{"compound": "RbLiTiS3 (rubidium lithium titanium sulfide)", "space_group": "C2/c", "method": "r²SCAN shifted to the HSE06 gap", "n(0)": 2.36, "electronic part of the relative permittivity (εel)": 5.59, "refractive index n (λ = 589 nm)": 2.80, "static electronic birefringence": 0.233, "birefringence (λ = 589 nm)": 0.689, "direct absorption edge (α = 1 μm⁻¹) [eV]": 2.14}
{"compound": "KNpO2(NO3)3", "space_group": "C2/c", "method": "r²SCAN shifted to the HSE06 gap", "n(0)": 1.65, "electronic part of the relative permittivity (εel)": 2.73, "refractive index n (λ = 589 nm)": 1.68, "static electronic birefringence": 0.154, "birefringence (λ = 589 nm)": 0.173, "Abbe value": 39}
{"compound": "Rb2OsCl6", "space_group": "I4/mmm", "method": "r²SCAN+rVV10 shifted to the HSE06 gap", "n(0)": 1.91, "electronic part of the relative permittivity (εel)": 3.66, "refractive index n (λ = 589 nm)": 2.03, "static electronic birefringence": 0.079, "birefringence (λ = 589 nm)": 0.145, "direct absorption edge (α = 1 μm⁻¹) [eV]": 2.81}
{"compound": "In2VBr4 (indium vanadium bromide)", "space_group": "Pbam", "method": "r²SCAN+U+rVV10 shifted to the HSE06 gap", "n(0)": 2.30, "electronic part of the relative permittivity (εel)": 5.31, "refractive index n (λ = 589 nm)": 2.49, "static electronic birefringence": 0.036, "birefringence (λ = 589 nm)": 0.035, "direct absorption edge (α = 1 μm⁻¹) [eV]": 1.92}
{"compound": "RbLiPbBr4", "space_group": "P21/m", "method": "r²SCAN+rVV10 shifted to the HSE06 gap", "n(0)": 1.94, "electronic part of the relative permittivity (εel)": 3.77, "refractive index n (λ = 589 nm)": 2.01, "static electronic birefringence": 0.087, "birefringence (λ = 589 nm)": 0.095, "Abbe value": 20}
{"compound": "Gd4N2SeS2", "space_group": "C2/m", "method": "r²SCAN shifted to the HSE06 gap", "n(0)": 2.48, "electronic part of the relative permittivity (εel)": 6.13, "refractive index n (λ = 589 nm)": 2.64, "static electronic birefringence": 0.043, "birefringence (λ = 589 nm)": 0.065, "direct absorption edge (α = 1 μm⁻¹) [eV]": 3.09}
{"compound": "KV3O8 (potassium vanadium oxide)", "space_group": "P2_1/m", "method": "r²SCAN shifted to the HSE06 gap", "n(0)": 2.14, "electronic part of the relative permittivity (εel)": 4.58, "refractive index n (λ = 589 nm)": 2.24, "static electronic birefringence": 0.170, "birefringence (λ = 589 nm)": 0.222, "Abbe value": 15}
{"compound": "Na3In3CrBr8 (sodium indium chromium bromide)", "space_group": "C2/m", "method": "r²SCAN+U+rVV10 shifted to the HSE06 gap", "n(0)": 1.91, "electronic part of the relative permittivity (εel)": 3.66, "refractive index n (λ = 589 nm)": 1.97, "static electronic birefringence": 0.087, "birefringence (λ = 589 nm)": 0.091, "Abbe value": 19}
{"compound": "CaCu2F6", "space_group": "C2/m", "method": "r²SCAN shifted to the HSE06 gap", "n(0)": 1.49, "electronic part of the relative permittivity (εel)": 2.21, "refractive index n (λ = 589 nm)": 1.50, "static electronic birefringence": 0.139, "birefringence (λ = 589 nm)": 0.157, "Abbe value": 50}
{"compound": "monoclinic YbO(OH)", "method": "r²SCAN shifted to the HSE06 gap", "n(0)": 1.80, "electronic part of the relative permittivity (εel)": 3.23, "refractive index n (λ = 589 nm)": 1.82, "static electronic birefringence": 0.066, "birefringence (λ = 589 nm)": 0.073, "Abbe value": 51}
{"compound": "CdS", "space_group": "R3m", "method": "r²SCAN+rVV10 shifted to the HSE06 gap", "n(0)": 2.29, "electronic part of the relative permittivity (εel)": 5.24, "refractive index n (λ = 589 nm)": 2.50, "static electronic birefringence": 0.004, "birefringence (λ = 589 nm)": 0.002, "direct absorption edge (α = 1 μm⁻¹) [eV]": 2.21, "lab value": "CdS (P63mc): electronic permittivity = 5.38, size of the birefringence = 0.018 (single crystal, at 650 nm); CdS (phase not stated): refractive index = 2.5 (average)"}
{"compound": "CaMn(SeO4)2", "space_group": "I-4m2", "method": "r²SCAN+U shifted to the HSE06 gap", "n(0)": 1.77, "electronic part of the relative permittivity (εel)": 3.15, "refractive index n (λ = 589 nm)": 1.80, "static electronic birefringence": 0.089, "birefringence (λ = 589 nm)": 0.092, "Abbe value": 48}